Calculated properties

At the DFT (r2SCAN) level, PaNiAs [No. 187] shows a lightness (L*) of 77, an a* of 1, a CIELAB b* (+ yellow, − blue) of 2 and a chroma C* of 2.

According to DFT (r2SCAN), Y₂AlSe [No. 63] has a lightness (L*) of 70, an a* of -2, a CIELAB b* (+ yellow, − blue) of 10 and a chroma C* of 11.

At the DFT (r2SCAN) level, SrGaSi [No. 47] shows a lightness (L*) of 66, an a* of -3, a CIELAB b* (+ yellow, − blue) of -11 and a chroma C* of 12.

At the DFT (r2SCAN) level, Ti3Zn [Pm-3n] shows a lightness (L*) of 84, an a* of -1, a CIELAB b* (+ yellow, − blue) of 5 and a chroma C* of 5.

According to DFT (r2SCAN), CaZrZn₂ [No. 123] has a lightness (L*) of 78, an a* of 0.00, a CIELAB b* (+ yellow, − blue) of 3 and a chroma C* of 3.

According to DFT (r2SCAN), La₄CoZn₃ [No. 123] has a lightness (L*) of 81, an a* of -3, a CIELAB b* (+ yellow, − blue) of -1 and a chroma C* of 3.

According to DFT (r2SCAN), Pd₅AgP [No. 123] has a lightness (L*) of 79, an a* of 1, a CIELAB b* (+ yellow, − blue) of 3 and a chroma C* of 3.

At the DFT (r2SCAN) level, RuCuP [No. 31] shows a lightness (L*) of 77, an a* of -2, a CIELAB b* (+ yellow, − blue) of 6 and a chroma C* of 6.